Relaxed structures from a DFT study of Si2H6 adsorbed on Si-terminated Mo3Si(110) precovered with 3.7 N(CH3)2 per nm²

They can include metastable forms and reference structures, such as a clean host or a free molecule. Learned potentials proposed many of the starting structures, and made any amorphous part.

A slab (C10H36Mo48N5Si26), relaxed in rev-vdW-DF2 with the first 32 atoms held:
125
Lattice="11.9807 0 0 -3.9936 11.2955 0 0 0 27.5" pbc="T T F"
Si 5.99 0 6
Si 9.984 1.412 6
Si 1.997 2.824 6
Si 5.99 4.236 6
Si -1.997 5.648 6
Si 1.997 7.06 6
Si 5.99 8.472 6
Si -1.997 9.884 6
Mo 0.499 0.706 6.865
Mo 3.494 0.706 6.865
Mo -0.499 3.53 6.865
Mo 8.486 3.53 6.865
Mo 4.493 6.354 6.865
Mo 7.488 6.354 6.865
Mo 0.499 9.178 6.865
Mo 3.494 9.178 6.865
Mo 7.987 0.706 7.729
Mo 5.99 2.118 7.729
Mo 3.994 3.53 7.729
Mo 1.997 4.942 7.729
Mo 0 6.354 7.729
Mo -1.997 7.766 7.729
Mo 7.987 9.178 7.729
Mo 5.99 10.589 7.729
Mo 1.498 2.118 8.594
Mo 10.483 2.118 8.594
Mo 6.489 4.942 8.594
Mo 9.485 4.942 8.594
Mo 2.496 7.766 8.594
Mo 5.491 7.766 8.594
Mo -1.498 10.589 8.594
Mo 1.498 10.589 8.594
Si 3.988 1.414 9.429
Si 7.986 2.821 9.429
Si -0.023 4.232 9.434
Si 3.978 5.664 9.434
Si 7.989 7.045 9.431
Si 0.009 8.482 9.443
Si 4.005 9.883 9.449
Si -3.97 11.289 9.437
Mo 9.453 0.646 10.317
Mo 6.53 0.752 10.332
Mo 5.438 3.473 10.31
Mo 2.505 3.618 10.325
Mo 1.374 6.304 10.299
Mo -1.444 6.435 10.348
Mo -2.506 9.043 10.303
Mo 6.572 9.228 10.337
Mo 2.01 0.738 11.126
Mo 9.988 3.498 11.132
Mo 7.96 4.927 11.127
Mo 5.994 6.344 11.146
Mo 4.019 7.777 11.123
Mo 0.025 10.594 11.144
Mo 0.004 2.12 11.171
Mo 1.998 9.211 11.171
Mo 4.463 2.071 12.008
Mo 7.523 2.177 12.001
Mo 3.546 5.009 12.009
Mo 7.589 10.698 11.995
Mo 4.48 10.567 12.05
Mo 0.432 4.829 12.202
Mo 8.384 7.644 12.216
Mo -0.48 7.786 12.409
Si 9.955 5.604 12.644
Si 2.02 7.014 12.582
Si -2.025 9.87 12.595
Si 2.05 2.83 12.836
Si 5.949 4.151 12.842
Si 5.981 8.474 12.776
Si 6.055 0.046 12.878
Si 9.946 1.367 12.851
H 0.77 4.792 13.989
H 8.192 7.853 14.005
H 1.418 0.495 14.433
Si 0.279 6.319 14.429
Si -2.156 7.964 14.42
H 3.508 8.17 14.403
N 5.425 9.047 14.378
N 2.283 2.41 14.54
H -0.375 3.11 14.47
N 6.248 4.54 14.533
H 1.138 9.159 14.501
N 10.004 1.757 14.574
H 8.037 3.452 14.579
N 1.719 11.174 14.601
H 4.614 5.855 14.671
H 7.201 10.13 14.801
H 6.159 1.898 15.02
H 3.101 4.299 14.963
H 8.539 0.339 15.103
C 10.767 2.855 15.129
C 7.538 4.271 15.121
H 8.209 5.157 15.07
C 4.23 8.617 15.097
C 1.788 1.206 15.183
C 5.563 5.632 15.183
H 1.547 6.604 15.217
H 6.178 6.556 15.164
C 1.067 10.018 15.18
H 10.154 3.767 15.263
H -2.334 9.221 15.251
C 6.461 9.488 15.31
H -0.007 10.206 15.375
C 5.715 1.017 15.503
C 2.669 3.437 15.491
H -0.622 5.808 15.514
H -2.301 6.908 15.477
C 9.128 1.147 15.559
H 3.754 9.489 15.576
H 2.587 0.711 15.765
H 4.687 1.288 15.807
H 7.001 8.626 15.75
H 0.962 1.43 15.883
H 4.467 7.882 15.888
H 8.43 1.885 15.988
H -0.815 2.58 16.123
H 1.799 3.795 16.081
H 1.538 9.745 16.145
H 6.01 10.055 16.134
H 3.425 3.055 16.201
H 7.434 3.989 16.187
H 5.343 5.388 16.241
H 9.721 0.744 16.4
H 6.284 0.783 16.424

A slab (C10H36Mo48N5Si26), relaxed in rev-vdW-DF2 with the first 32 atoms held:
125
Lattice="11.9807 0 0 -3.9936 11.2955 0 0 0 27.5" pbc="T T F"
Si 5.99 0 6
Si 9.984 1.412 6
Si 1.997 2.824 6
Si 5.99 4.236 6
Si -1.997 5.648 6
Si 1.997 7.06 6
Si 5.99 8.472 6
Si -1.997 9.884 6
Mo 0.499 0.706 6.865
Mo 3.494 0.706 6.865
Mo -0.499 3.53 6.865
Mo 8.486 3.53 6.865
Mo 4.493 6.354 6.865
Mo 7.488 6.354 6.865
Mo 0.499 9.178 6.865
Mo 3.494 9.178 6.865
Mo 7.987 0.706 7.729
Mo 5.99 2.118 7.729
Mo 3.994 3.53 7.729
Mo 1.997 4.942 7.729
Mo 0 6.354 7.729
Mo -1.997 7.766 7.729
Mo 7.987 9.178 7.729
Mo 5.99 10.589 7.729
Mo 1.498 2.118 8.594
Mo 10.483 2.118 8.594
Mo 6.489 4.942 8.594
Mo 9.485 4.942 8.594
Mo 2.496 7.766 8.594
Mo 5.491 7.766 8.594
Mo -1.498 10.589 8.594
Mo 1.498 10.589 8.594
Si 3.984 1.418 9.432
Si 7.989 2.826 9.428
Si -0.024 4.234 9.435
Si 3.978 5.663 9.446
Si 7.994 7.037 9.433
Si 0.006 8.48 9.438
Si 4.002 9.877 9.432
Si -3.975 11.286 9.447
Mo 9.452 0.641 10.316
Mo 6.53 0.763 10.317
Mo 5.441 3.474 10.313
Mo 2.5 3.62 10.335
Mo 1.383 6.301 10.304
Mo -1.439 6.435 10.343
Mo -2.508 9.053 10.304
Mo 6.573 9.211 10.337
Mo 1.994 0.74 11.13
Mo 9.981 3.494 11.138
Mo 7.954 4.929 11.134
Mo 4.026 7.776 11.132
Mo 1.994 9.202 11.141
Mo 0.024 10.595 11.139
Mo -0.006 2.116 11.169
Mo 5.99 6.35 11.162
Mo 4.457 2.078 12.004
Mo 7.523 2.168 11.997
Mo 3.529 5.002 12.033
Mo 4.47 10.541 12.002
Mo 7.527 10.641 12.038
Mo 0.415 4.833 12.193
Mo 8.411 7.66 12.19
Mo -0.472 7.806 12.408
Si 9.955 5.619 12.632
Si 2.011 7.035 12.594
Si -2.022 9.896 12.592
Si 9.936 1.369 12.844
Si 5.95 4.18 12.833
Si 6.04 0.068 12.854
Si 2.023 2.828 12.854
Si 5.973 8.493 12.866
H 0.704 4.766 13.983
H 8.274 7.948 13.973
H 1.26 0.498 14.409
Si 0.259 6.309 14.423
H 4.048 6.958 14.42
Si -2.113 8.008 14.423
H -1.163 3.577 14.504
H 7.202 6.228 14.529
N 1.779 10.982 14.55
N 9.837 1.721 14.569
N 2.082 2.427 14.577
N 6.287 4.338 14.553
N 5.613 8.355 14.597
H 3.394 9.641 14.646
H 4.008 0.825 14.68
H 5.149 2.645 15.039
H 8.298 4.911 14.977
H 4.902 11.183 14.97
H 3.007 4.25 15.092
C 7.259 5.277 15.076
H 7.056 9.797 15.13
C 1.45 1.265 15.172
C 10.3 2.928 15.22
H 1.515 6.552 15.236
C 4.688 7.407 15.191
H 1.832 8.951 15.16
H -2.299 9.279 15.229
C 2.457 9.87 15.175
H -0.17 10.415 15.167
C 0.519 11.286 15.19
C 9.198 0.804 15.493
C 5.889 3.312 15.499
H -0.675 5.802 15.484
H -2.299 6.967 15.489
H 0.486 1.514 15.648
C 2.422 3.441 15.559
C 6.471 8.982 15.585
H 9.457 3.489 15.664
H 5.212 6.589 15.714
H 6.745 2.691 15.823
H 8.294 1.254 15.947
H 4.039 7.909 15.934
H 2.099 0.827 15.952
H 1.518 3.893 16.016
H 7.183 8.258 16.033
H 10.995 2.696 16.05
H 7.07 5.469 16.147
H 2.693 10.1 16.232
H 4.671 0.267 16.251
H 9.889 0.532 16.313
H 3.022 2.999 16.374
H 5.441 3.771 16.4
H 5.866 9.402 16.409

A slab (C10H36Mo48N5Si26), relaxed in rev-vdW-DF2 with the first 32 atoms held:
125
Lattice="11.9807 0 0 -3.9936 11.2955 0 0 0 27.5" pbc="T T F"
Si 5.99 0 6
Si 9.984 1.412 6
Si 1.997 2.824 6
Si 5.99 4.236 6
Si -1.997 5.648 6
Si 1.997 7.06 6
Si 5.99 8.472 6
Si -1.997 9.884 6
Mo 0.499 0.706 6.865
Mo 3.494 0.706 6.865
Mo -0.499 3.53 6.865
Mo 8.486 3.53 6.865
Mo 4.493 6.354 6.865
Mo 7.488 6.354 6.865
Mo 0.499 9.178 6.865
Mo 3.494 9.178 6.865
Mo 7.987 0.706 7.729
Mo 5.99 2.118 7.729
Mo 3.994 3.53 7.729
Mo 1.997 4.942 7.729
Mo 0 6.354 7.729
Mo -1.997 7.766 7.729
Mo 7.987 9.178 7.729
Mo 5.99 10.589 7.729
Mo 1.498 2.118 8.594
Mo 10.483 2.118 8.594
Mo 6.489 4.942 8.594
Mo 9.485 4.942 8.594
Mo 2.496 7.766 8.594
Mo 5.491 7.766 8.594
Mo -1.498 10.589 8.594
Mo 1.498 10.589 8.594
Si 3.989 1.416 9.422
Si 7.978 2.824 9.435
Si -0.018 4.241 9.432
Si 7.994 7.043 9.438
Si 3.998 9.871 9.433
Si -3.971 11.294 9.423
Si 3.971 5.647 9.466
Si 0.003 8.463 9.462
Mo 9.425 0.623 10.279
Mo 6.548 0.751 10.336
Mo 5.423 3.467 10.325
Mo 2.5 3.618 10.348
Mo 1.406 6.29 10.304
Mo -2.507 9.041 10.293
Mo 6.572 9.239 10.326
Mo -1.459 6.414 10.38
Mo 2.012 0.747 11.128
Mo 0.008 2.136 11.138
Mo 9.98 3.519 11.116
Mo 7.975 4.94 11.145
Mo 5.997 6.36 11.138
Mo 4.021 7.774 11.124
Mo 0.036 10.592 11.147
Mo 2.006 9.206 11.172
Mo 4.415 2.003 11.986
Mo 7.523 2.173 12.046
Mo 7.613 10.741 11.968
Mo 3.542 4.983 12.142
Mo 4.45 10.509 12.101
Mo 0.395 4.842 12.187
Mo 8.405 7.656 12.237
Mo -0.494 7.777 12.385
Si 9.922 1.338 12.643
Si 2.024 7.006 12.59
Si -2.019 9.878 12.557
Si 5.99 4.192 12.723
Si 6.024 8.5 12.721
Si 6.04 0.049 12.873
Si 1.978 2.833 12.89
Si 9.882 5.478 12.87
H 0.646 4.871 13.99
H 8.228 7.954 14.028
N 5.239 9.414 14.125
N 4.958 4.621 14.177
H 1.213 0.425 14.3
H 5.368 6.681 14.275
H 3.517 8.194 14.299
Si 0.323 6.435 14.424
Si -2.107 8.121 14.415
H -0.888 3.443 14.515
N 9.52 4.845 14.483
H 0.2 9.872 14.488
H 7.049 10.465 14.506
N 5.722 0.003 14.617
N 1.75 2.435 14.613
H 4.543 2.583 14.667
H 7.743 5.942 14.681
C 5.075 5.864 14.943
C 4.125 8.866 14.915
H 9.514 2.81 15.047
C 6.158 10.104 15.044
C 1.179 1.191 15.085
H 7.189 1.446 15.057
C 4.854 3.522 15.149
C 10.181 3.702 15.069
H 7.623 4.212 15.125
H 1.658 6.691 15.118
H -2.297 9.451 15.126
C 8.275 5.112 15.16
C 0.752 10.437 15.25
H 2.225 4.358 15.35
H 3.484 9.684 15.26
H 0.118 1.318 15.391
H 4.099 6.099 15.396
H 5.662 10.978 15.5
C 6.522 0.738 15.574
H 5.831 3.367 15.637
H -0.493 6.048 15.617
H -2.17 7.202 15.591
C 1.757 3.422 15.677
H 5.819 5.774 15.754
H 4.502 8.316 15.796
H 6.491 9.415 15.843
H 0.028 11.024 15.848
H 4.131 3.779 15.929
H 1.236 9.708 15.934
H 1.736 0.81 15.963
H 0.733 3.656 16.027
H 10.443 3.896 16.128
H 7.151 0.066 16.194
H 8.44 5.366 16.226
H 5.877 1.298 16.275
H 2.31 3.036 16.554

A slab (C10H36Mo48N5Si26), relaxed in rev-vdW-DF2 with the first 32 atoms held:
125
Lattice="11.9807 0 0 -3.9936 11.2955 0 0 0 27.5" pbc="T T F"
Si 5.99 0 6
Si 9.984 1.412 6
Si 1.997 2.824 6
Si 5.99 4.236 6
Si -1.997 5.648 6
Si 1.997 7.06 6
Si 5.99 8.472 6
Si -1.997 9.884 6
Mo 0.499 0.706 6.865
Mo 3.494 0.706 6.865
Mo -0.499 3.53 6.865
Mo 8.486 3.53 6.865
Mo 4.493 6.354 6.865
Mo 7.488 6.354 6.865
Mo 0.499 9.178 6.865
Mo 3.494 9.178 6.865
Mo 7.987 0.706 7.729
Mo 5.99 2.118 7.729
Mo 3.994 3.53 7.729
Mo 1.997 4.942 7.729
Mo 0 6.354 7.729
Mo -1.997 7.766 7.729
Mo 7.987 9.178 7.729
Mo 5.99 10.589 7.729
Mo 1.498 2.118 8.594
Mo 10.483 2.118 8.594
Mo 6.489 4.942 8.594
Mo 9.485 4.942 8.594
Mo 2.496 7.766 8.594
Mo 5.491 7.766 8.594
Mo -1.498 10.589 8.594
Mo 1.498 10.589 8.594
Si 3.994 1.418 9.433
Si -0.013 4.238 9.421
Si 3.983 5.661 9.436
Si 7.992 7.036 9.438
Si 0.012 8.484 9.442
Si 3.999 9.875 9.43
Si -3.982 11.288 9.432
Si 7.977 2.815 9.456
Mo 9.429 0.643 10.317
Mo 6.528 0.757 10.337
Mo 5.455 3.476 10.333
Mo 2.508 3.619 10.329
Mo 1.39 6.302 10.296
Mo -1.443 6.44 10.326
Mo -2.507 9.05 10.306
Mo 6.575 9.224 10.335
Mo 2.004 0.73 11.112
Mo 0.008 2.122 11.139
Mo 9.988 3.522 11.101
Mo 5.992 6.345 11.149
Mo 4.029 7.763 11.127
Mo 0.018 10.589 11.143
Mo 7.942 4.917 11.174
Mo 1.997 9.206 11.173
Mo 4.447 2.082 12.011
Mo 3.54 4.996 12.03
Mo 4.438 10.486 11.987
Mo 7.568 10.701 12.008
Mo 7.518 2.16 12.111
Mo 0.441 4.825 12.189
Mo 8.403 7.661 12.201
Mo -0.469 7.789 12.4
Si 9.984 5.628 12.607
Si 2.023 7.013 12.579
Si -2.038 9.887 12.613
Si 9.992 1.402 12.72
Si 5.994 8.483 12.823
Si 6.026 0.043 12.876
Si 2.02 2.842 12.863
Si 5.954 4.129 12.897
H 0.832 4.76 13.95
H 8.236 7.89 13.988
N 9.004 1.862 14.182
H 9.364 3.949 14.286
Si 0.286 6.278 14.411
H 3.651 7.811 14.443
Si -2.127 7.906 14.416
H 3.42 0.989 14.469
N 1.746 2.263 14.519
H 7.689 5.664 14.548
N 5.54 8.733 14.523
H 1.083 9.154 14.452
N 5.89 4.582 14.601
N 1.689 11.159 14.605
H 4.615 11.122 14.682
H 1.885 0.17 14.833
H -0.099 3.232 14.814
C 9.134 3.106 14.948
C 2.465 1.109 15.001
H -0.151 1.453 14.982
H 4.104 3.528 15.005
H 7.23 9.92 14.964
H 6.265 1.821 15.127
C 8.924 0.764 15.162
C 0.463 2.365 15.175
C 6.82 5.516 15.201
H 1.539 6.554 15.224
C 4.347 8.231 15.181
C 1.099 9.97 15.186
H -2.265 9.133 15.294
H 6.356 6.501 15.37
H -2.325 6.804 15.418
H 8.181 3.308 15.458
C 4.787 4.24 15.488
H -0.621 5.725 15.472
C 6.516 9.248 15.469
H 0.057 10.15 15.519
H 9.914 0.611 15.626
C 5.797 0.935 15.579
H 9.925 3.028 15.715
H 3.834 9.048 15.721
H 4.196 5.133 15.768
H 4.582 7.442 15.922
H 8.219 1.022 15.958
H 4.812 1.233 15.976
H 7.098 8.437 15.952
H 2.649 1.192 16.089
H 1.675 9.637 16.071
H 7.174 5.14 16.181
H 0.593 2.457 16.27
H 6.008 9.809 16.271
H 6.392 0.602 16.449
H 5.171 3.79 16.424

A slab (C10H36Mo48N5Si26), relaxed in rev-vdW-DF2 with the first 32 atoms held:
125
Lattice="11.9807 0 0 -3.9936 11.2955 0 0 0 27.5" pbc="T T F"
Si 5.99 0 6
Si 9.984 1.412 6
Si 1.997 2.824 6
Si 5.99 4.236 6
Si -1.997 5.648 6
Si 1.997 7.06 6
Si 5.99 8.472 6
Si -1.997 9.884 6
Mo 0.499 0.706 6.865
Mo 3.494 0.706 6.865
Mo -0.499 3.53 6.865
Mo 8.486 3.53 6.865
Mo 4.493 6.354 6.865
Mo 7.488 6.354 6.865
Mo 0.499 9.178 6.865
Mo 3.494 9.178 6.865
Mo 7.987 0.706 7.729
Mo 5.99 2.118 7.729
Mo 3.994 3.53 7.729
Mo 1.997 4.942 7.729
Mo 0 6.354 7.729
Mo -1.997 7.766 7.729
Mo 7.987 9.178 7.729
Mo 5.99 10.589 7.729
Mo 1.498 2.118 8.594
Mo 10.483 2.118 8.594
Mo 6.489 4.942 8.594
Mo 9.485 4.942 8.594
Mo 2.496 7.766 8.594
Mo 5.491 7.766 8.594
Mo -1.498 10.589 8.594
Mo 1.498 10.589 8.594
Si 3.978 1.415 9.447
Si 7.99 2.821 9.427
Si -0.013 4.222 9.434
Si 3.98 5.656 9.445
Si 7.992 7.041 9.434
Si 0.013 8.486 9.449
Si 3.99 9.882 9.431
Si -3.974 11.292 9.453
Mo 9.446 0.647 10.315
Mo 6.525 0.765 10.325
Mo 5.444 3.47 10.318
Mo 2.507 3.61 10.343
Mo 1.411 6.293 10.299
Mo -1.405 6.421 10.307
Mo -2.507 9.064 10.315
Mo 6.546 9.228 10.318
Mo 9.987 3.499 11.139
Mo 7.958 4.927 11.114
Mo 5.986 6.351 11.139
Mo 4.024 7.778 11.132
Mo 1.993 0.722 11.164
Mo -0.005 2.106 11.178
Mo 1.987 9.201 11.156
Mo 0.016 10.603 11.165
Mo 4.471 2.092 12.032
Mo 7.529 2.175 12.002
Mo 3.545 5.004 12.039
Mo 8.424 7.686 12.034
Mo 4.453 10.54 11.995
Mo 7.504 10.614 12.035
Mo 0.405 4.846 12.18
Mo -0.442 7.819 12.343
Si 9.949 5.676 12.595
Si 2.016 7.013 12.612
Si -2.036 9.889 12.694
Si 9.938 1.367 12.836
Si 5.98 4.212 12.835
Si 5.986 8.519 12.849
Si 6.035 0.066 12.873
Si 2.023 2.849 12.855
H 0.551 4.732 14.01
Si 0.089 6.29 14.358
H 7.308 6.338 14.408
H 4.106 6.951 14.409
H 0.876 0.79 14.47
H 10.448 3.709 14.47
N 6.415 4.439 14.53
H -2.018 10.003 14.458
N 9.743 1.738 14.552
N 2.118 2.484 14.583
N 5.727 8.283 14.585
Si -1.41 8.485 14.609
H 3.36 9.544 14.562
N 1.842 10.991 14.576
H 4.191 0.985 14.826
H 8.435 5.047 14.871
H 3.188 4.244 15.027
C 7.394 5.406 14.984
H 4.999 11.115 14.952
H 5.342 2.744 15.114
H 7.221 9.672 15.111
C 1.411 1.39 15.22
C 10.159 2.956 15.212
C 4.767 7.371 15.18
H -2.675 7.896 15.151
C 2.534 9.887 15.203
H -1.045 5.976 15.326
H 1.227 6.553 15.316
C 4.784 0.253 15.399
H 1.861 9.022 15.375
C 9.269 0.738 15.487
C 6.111 3.415 15.511
C 2.576 3.48 15.534
C 6.576 8.913 15.581
H 5.262 6.53 15.696
H 2.103 0.728 15.773
H 6.996 2.799 15.765
H 9.34 3.361 15.833
H -0.538 8.808 15.8
H 0.104 10.762 15.757
H -0.962 2.785 15.887
H 4.144 7.897 15.928
H 8.38 1.099 16.039
H 0.672 1.769 15.95
H 1.726 3.992 16.03
H 7.234 5.634 16.053
H 7.229 8.174 16.085
H 10.051 0.491 16.231
H 2.954 10.187 16.183
H 5.199 0.756 16.296
H 3.189 3.009 16.325
H 5.734 3.871 16.447
H 5.962 9.399 16.36

A slab (C10H36Mo48N5Si26), relaxed in rev-vdW-DF2 with the first 32 atoms held:
125
Lattice="11.9807 0 0 -3.9936 11.2955 0 0 0 27.5" pbc="T T F"
Si 5.99 0 6
Si 9.984 1.412 6
Si 1.997 2.824 6
Si 5.99 4.236 6
Si -1.997 5.648 6
Si 1.997 7.06 6
Si 5.99 8.472 6
Si -1.997 9.884 6
Mo 0.499 0.706 6.865
Mo 3.494 0.706 6.865
Mo -0.499 3.53 6.865
Mo 8.486 3.53 6.865
Mo 4.493 6.354 6.865
Mo 7.488 6.354 6.865
Mo 0.499 9.178 6.865
Mo 3.494 9.178 6.865
Mo 7.987 0.706 7.729
Mo 5.99 2.118 7.729
Mo 3.994 3.53 7.729
Mo 1.997 4.942 7.729
Mo 0 6.354 7.729
Mo -1.997 7.766 7.729
Mo 7.987 9.178 7.729
Mo 5.99 10.589 7.729
Mo 1.498 2.118 8.594
Mo 10.483 2.118 8.594
Mo 6.489 4.942 8.594
Mo 9.485 4.942 8.594
Mo 2.496 7.766 8.594
Mo 5.491 7.766 8.594
Mo -1.498 10.589 8.594
Mo 1.498 10.589 8.594
Si 3.991 1.407 9.436
Si 7.975 2.827 9.435
Si -0.008 4.241 9.416
Si 3.99 5.651 9.446
Si 7.981 7.072 9.444
Si 3.99 9.873 9.445
Si -3.993 11.294 9.425
Si 0.01 8.478 9.451
Mo 9.406 0.643 10.301
Mo 6.553 0.768 10.337
Mo 5.427 3.462 10.343
Mo 2.548 3.606 10.306
Mo 1.439 6.285 10.341
Mo -1.455 6.46 10.306
Mo -2.53 9.103 10.338
Mo 6.529 9.255 10.34
Mo -0.005 2.116 11.117
Mo 9.966 3.543 11.123
Mo 7.973 4.964 11.122
Mo 2 0.687 11.154
Mo 5.962 6.345 11.16
Mo 3.977 7.758 11.167
Mo 2 9.185 11.161
Mo 0.012 10.588 11.153
Mo 4.407 1.986 12.03
Mo 0.369 4.808 12.002
Mo 7.573 10.739 12.015
Mo 7.554 2.272 12.074
Mo 3.537 5.016 12.143
Mo 8.38 7.686 12.084
Mo 4.438 10.468 12.123
Mo -0.383 7.9 12.158
Si -1.954 5.747 12.646
Si 9.94 1.362 12.65
Si 2.035 2.873 12.667
Si 1.94 7.002 12.75
Si 5.984 8.514 12.742
Si 6.097 0.085 12.777
Si 5.948 4.228 12.751
Si -2.059 9.801 12.776
N 2.68 6 14.149
N 3.308 10.772 14.134
N 6.704 3.427 14.233
N 6.992 8.195 14.247
N -1.086 8.985 14.165
H 2.614 8.782 14.264
H 0.392 10.5 14.271
H 8.476 4.579 14.363
H 4.471 7.057 14.355
H 0.805 5.039 14.486
H 6.585 6.15 14.454
H 7.332 10.278 14.539
H 7.969 1.413 14.647
H 4.933 2.31 14.636
H -2.55 7.551 14.69
H 1.353 0.438 14.936
H -0.867 3.303 14.945
C 3.126 9.528 14.882
C -0.133 9.798 14.929
C 7.824 3.976 15.008
C 1.72 5.326 15.032
C 3.792 6.462 14.974
C 7.881 0.421 15.096
C 6.866 7.004 15.081
C -1.706 8.079 15.143
C 7.187 9.356 15.126
C 5.718 2.867 15.173
H 4.115 9.139 15.171
H 8.891 0.085 15.385
H 8.424 3.157 15.439
H 4.338 5.592 15.374
H 0.592 9.135 15.422
H 2.168 4.41 15.454
H -0.965 7.327 15.467
H 7.826 6.786 15.576
H 5.229 3.676 15.749
H -0.659 10.375 15.712
H 7.463 4.594 15.849
H 3.439 7.068 15.832
H 8.064 9.216 15.774
H 6.301 9.501 15.775
H 2.545 9.703 15.807
H 6.201 2.189 15.89
H 1.422 6.002 15.858
H 6.112 7.141 15.879
H 7.26 0.469 16.01
H -2.038 8.638 16.037
Si 1.349 1.287 16.165
H 2.614 2.084 16.224
Si -0.56 2.65 16.252
H 10.25 1.814 16.666
H -0.378 3.71 17.295
H 1.334 0.384 17.363

A slab (C10H36Mo48N5Si26), relaxed in rev-vdW-DF2 with the first 32 atoms held:
125
Lattice="11.9807 0 0 -3.9936 11.2955 0 0 0 27.5" pbc="T T F"
Si 5.99 0 6
Si 9.984 1.412 6
Si 1.997 2.824 6
Si 5.99 4.236 6
Si -1.997 5.648 6
Si 1.997 7.06 6
Si 5.99 8.472 6
Si -1.997 9.884 6
Mo 0.499 0.706 6.865
Mo 3.494 0.706 6.865
Mo -0.499 3.53 6.865
Mo 8.486 3.53 6.865
Mo 4.493 6.354 6.865
Mo 7.488 6.354 6.865
Mo 0.499 9.178 6.865
Mo 3.494 9.178 6.865
Mo 7.987 0.706 7.729
Mo 5.99 2.118 7.729
Mo 3.994 3.53 7.729
Mo 1.997 4.942 7.729
Mo 0 6.354 7.729
Mo -1.997 7.766 7.729
Mo 7.987 9.178 7.729
Mo 5.99 10.59 7.729
Mo 1.498 2.118 8.594
Mo 10.483 2.118 8.594
Mo 6.49 4.942 8.594
Mo 9.485 4.942 8.594
Mo 2.496 7.766 8.594
Mo 5.491 7.766 8.594
Mo -1.498 10.59 8.594
Mo 1.498 10.59 8.594
Si 7.992 2.829 9.423
Si -0.004 4.233 9.441
Si 3.987 5.658 9.436
Si 7.991 7.061 9.426
Si 3.982 9.872 9.438
Si 3.979 1.407 9.459
Si 0.003 8.485 9.451
Si -3.981 11.288 9.458
Mo 9.43 0.62 10.287
Mo 6.547 0.764 10.319
Mo 5.445 3.461 10.317
Mo 2.528 3.606 10.339
Mo 1.414 6.288 10.313
Mo -1.408 6.428 10.313
Mo -2.533 9.104 10.346
Mo 6.514 9.248 10.341
Mo -0.001 2.105 11.129
Mo 9.993 3.533 11.137
Mo 7.982 4.956 11.12
Mo 5.989 6.355 11.134
Mo 1.987 9.182 11.136
Mo 1.993 0.703 11.218
Mo 4.002 7.775 11.161
Mo 0.004 10.599 11.17
Mo 7.562 2.236 11.985
Mo 3.594 5.035 12.012
Mo 8.381 7.649 12.001
Mo 4.46 2.083 12.063
Mo 4.419 10.488 12.105
Mo 7.494 10.607 12.102
Mo 0.422 4.813 12.151
Mo -0.42 7.894 12.166
Si 9.927 1.322 12.638
Si 6.029 0.09 12.748
Si -1.934 5.72 12.651
Si 1.937 6.978 12.662
Si 2.044 2.869 12.77
Si 6.005 4.203 12.81
Si -2.088 9.828 12.771
Si 5.976 8.498 12.874
N 1.157 3.778 14.147
N 3.197 10.87 14.117
N -1.237 8.938 14.162
H -0.524 2.491 14.265
H 2.602 8.844 14.3
H 0.405 10.251 14.326
H 8.229 5.201 14.417
H 4.829 6.306 14.375
N 6.485 4.034 14.519
H 7.65 1.611 14.551
H 2.892 4.92 14.6
H 9.025 7.746 14.571
N 5.965 8.052 14.597
C 0.079 3.138 14.914
C 3.018 9.652 14.915
C 7.641 0.626 15.043
H 4.851 2.779 14.962
C -0.24 9.646 14.974
C 1.998 4.519 15.102
C 7.652 4.621 15.15
C -2.065 8.144 15.085
H 7.175 9.685 15.115
C 5.157 6.995 15.166
H 3.996 9.338 15.298
H 8.665 0.409 15.392
H -0.578 3.911 15.351
C 5.599 3.402 15.48
H 1.434 5.37 15.522
H -1.484 7.288 15.468
H 0.373 8.911 15.52
H 8.312 3.836 15.571
C 6.569 8.903 15.6
H 0.504 2.531 15.733
H 4.252 7.381 15.679
H -0.73 10.314 15.708
H 2.353 9.842 15.776
H 6.966 0.671 15.918
H 2.321 3.854 15.924
H 5.732 6.426 15.916
H -2.396 8.767 15.934
H -3.218 11.285 15.886
H 7.372 5.294 15.984
H 5.059 4.152 16.093
H 6.171 2.761 16.173
H 5.81 9.401 16.239
H 7.223 8.317 16.275
H 10.102 2.149 17.104
Si 0.716 0.269 17.353
H 1.768 1.281 17.683
Si 10.58 1.054 18.002
H 5.586 11.241 17.969
H -2.961 10.305 18.096
H 10.65 1.582 19.398
